Computed values

RPBE//rev-vdW-DF2 gives Al(CH$_{3}$)$_{3}$ on iPr-dad-precovered Al/Ni-terminated NiAl(110) (1.2 iPr-dad/nm²) (1.64 nm² cell, iPr-dad: 1,4-diisopropyl-1,4-diazabutadiene) (remark: the same calculation in rev-vdW-DF2 missed its lab check on clean surfaces; the clean surface's cell may differ in width) a change in adsorption energy relative to the clean surface (positive = weaker binding) of 0.42 eV.